Task: estimate the r2SCAN+rVV10 result for the reaction C2H2(g) → C2H2* (addition to dangling bonds; one C atom bonds to the bare site) at a bare C atom on otherwise H-covered 4H-SiC(000-1) (a neighbouring C bears H, 0.98 nm² cell).
Answer: R(C-C) in the transition-state geometry, new bond 2.35 Å and lower bound on ν_imag at the transition state 316 1/cm